Calculated properties

| crystal | space group | system | functional | remark | result |
|---|---|---|---|---|---|
| Ru3RhAl8 | Immm | - | SevenNet-l3i5 (machine-learned potential) | - | Debye temperature Θ_D from the average sound velocity 323.8 K |
| ScRhAu2 | I-4m2 | (100) surface, 4.0 Å slab | r2SCAN | - | surface energy γ 1.50 J/m^2 |
| SrAu2Ga2 | P4/nmm | neutral Ga vacancy (V_Ga) (5-fold site), 30-atom host supercell | PBEsol | - | density of states within about 0.4 eV of the Fermi energy 0.448 states/eV per atom |
| layered LiNbO2 | - | Sn atom occupying a Nb lattice site (Sn_Nb), substitution level 1/8 | LDA | doubtful: the moment doesn't fit the electron count, so bands are partly filled on this k-mesh | net spin magnetisation per cell 0.867 μ_B; maximum atom-resolved spin moment 0.117 μ_B |
| BeZn3S4 | P-43m | - | AM05+U | - | frequency of the highest optical mode at Γ in the computed cell 507.6 cm-1; Poisson's ratio (Voigt–Reuss–Hill average) 0.274; polycrystalline longitudinal sound velocity 5.897 km s⁻¹; shear sound speed (polycrystalline) 3.288 km s⁻¹; Debye temperature Θ_D from the average sound velocity 420.9 K |
| Ba3CaRh2O9 | P-3m1 | Co atom occupying a Rh lattice site (Co_Rh), substitution level 1/4 | PBEsol | doubtful | ΔE_sub 0.11 eV |
| In3Se2S2 | C2/m | - | PET-OMat-S (machine-learned potential) | - | modulus of rigidity (Hill average) 23.62 GPa; Young's modulus (Voigt–Reuss–Hill average) 58.66 GPa; Poisson's ratio (Voigt–Reuss–Hill average) 0.242; polycrystalline longitudinal sound velocity 3.585 km s⁻¹; shear sound speed (polycrystalline) 2.092 km s⁻¹; Debye temperature Θ_D from the average sound velocity 236.6 K |
| Hf5N4 | R-3m | (10-11) surface, 11.0 Å slab | PBEsol | doubtful: the cells may differ in a second way, such as a distortion that only some of them made, so their differences needn't come from the stated change | surface energy γ 2.29 J/m^2 |
| Cs2MoBr6 | Fm-3m | Te substituting for Br, 1 in 24 | r2SCAN | doubtful: the cells may differ in a second way, such as a distortion that only some of them made, so their differences needn't come from the stated change | ΔE_sub 1.56 eV |
| M-type LuTaO4 | C2/c | Pd substituting for Lu, 1 in 4 | HSE06 | - | theoretical widest DOS gap near the Fermi level E_F 2.256 eV; theoretical energy gap between occupied and unoccupied states 2.256 eV; net spin magnetisation per cell 1 μ_B; maximum atom-resolved spin moment 0.626 μ_B |
| Ta2MoCo9 | P-3m1 | (0001) surface, 6.2 Å slab | PBEsol+SOC | - | workfunction 4.97 eV |
| TaW3Mo4 | Pmmm | neutral Mo vacancy (next to 8 W), 32-atom cell, from the pure elements | HSE06 | doubtful: it includes the strain energy of another functional's geometry | energy of formation 4.29 eV |
| ordered Cs1.5Na1.5As | R-3m | neutral Cs vacancy (V_Cs) (13-fold site), 32-atom host supercell | PBEsol | doubtful: the moment doesn't fit the electron count, so bands are partly filled on this k-mesh | theoretical widest DOS gap near the Fermi level E_F 0.319 eV; theoretical energy gap between occupied and unoccupied states 0.000 eV |
| YSc5AlN7 | Cm | C substituting for N (site 2 of 7), 1 in 14 | SCAN+rVV10 | - | net spin magnetisation per cell 1 μ_B; maximum atom-resolved spin moment 0.301 μ_B |
| Ta4AlC3 | P63/mmc | - | LDA | - | density of states within about 0.4 eV of the Fermi energy 0.317 states/eV per atom |
| ordered Hf0.5Zr0.5Se1.25Te0.75 | P3m1 | neutral Se vacancy (V_Se) (site 5 of 5), 36-atom host supercell | r2SCAN+D3(BJ) | - | density of states within about 0.4 eV of the Fermi energy 0.333 states/eV per atom |
| In4Ga2P3As3 | P-4m2 | neutral In-on-As antisite (next to 4 Ga), 24-atom cell | r2SCAN | doubtful | net spin magnetisation per cell 0.224 μ_B; maximum atom-resolved spin moment 0.038 μ_B |
| In2Te | P-3m1 | - | PBEsol | doubtful | density of states within about 0.4 eV of the Fermi energy 0.349 states/eV per atom |
| Ca3SeC3 | P-6m2 | (11-20) surface, 10.1 Å slab | TASK | - | electron affinity χ 1.22 eV |
| ordered SrAg2Sn0.5Ge1.5 | P-4m2 | neutral Ge vacancy (V_Ge) (5-fold site), 30-atom host supercell, chemical potentials taken from the elemental phases | rev-vdW-DF2 | doubtful: it includes the strain energy of another functional's geometry | energy of formation 0.88 eV |
| KAuCl2 | C2/m | (100) surface, 12.2 Å slab | LDA | - | electron affinity χ 2.79 eV |
| L1₂-ordered Pt3Ag | - | Ca atom occupying an Ag lattice site (Ca_Ag), substitution level 1/8 | r2SCAN+SOC | - | density of states within about 0.4 eV of the Fermi energy 0.848 states/eV per atom |
| Mg3Zn4O7 | C2/m | - | MS0 | - | theoretical widest DOS gap near the Fermi level E_F 2.609 eV; theoretical energy gap between occupied and unoccupied states 2.609 eV |
| Fe4CoSi | - | (101)-cut slab, roughly 11 angstroms thick, using the ordered phase's crystallographic axes, outermost iron atoms replaced by osmium | PBEsol+DMFT | - | theoretical electronic band gap 0.00 eV |
| Ti3IrRh2 | P4/mmm | (110) surface, 8.2 Å film | r2SCAN | - | workfunction 4.36 eV |
| CsC2N2I3 | Pmmn | P atom occupying a N lattice site (P_N), substitution level 1/8 | r2SCAN+D4 | - | ΔE_sub 1.60 eV |
| Y2Pt2Sn | P4/mbm | (100) surface, 3.8 Å film | HISS+SOC | doubtful | density of states within about 0.2 eV of the Fermi energy 0.383 states/eV per atom |
| CuPtF6 | P-1 | vanadium atom occupying a Pt lattice site, substitution level 1/6 | r2SCAN | doubtful: the run may have ended in a false, metastable or unconverged electronic or spin state | maximum atom-resolved spin moment 0.759 μ_B |
| Nb2Ir2In | P4/mbm | - | optB88-vdW | - | density of states within about 0.4 eV of the Fermi energy 0.529 states/eV per atom |
| MnGa2S3Te | P1 | - | r2SCAN+rVV10 | - | maximum atom-resolved spin moment 4.359 μ_B |
| VMo3 | Immm | - | PET-MAD-S 1.6 (machine-learned potential) | - | bulk modulus B_0 186 GPa |
| La2PdGa10 | I4/mmm | (101) surface, 12.9 Å slab | vdW-DF3-opt1 | - | density of states within about 0.2 eV of the Fermi energy 0.349 states/eV per atom |